formula  system  theory  remark  mean distance from Na to 4 Si neighbours (for the defect's Na) [Å]
silicon  Na interstitial, charge +1, Td symmetry  RPBE at r2SCAN's lattice  may depend on the cell's size and k-points  2.515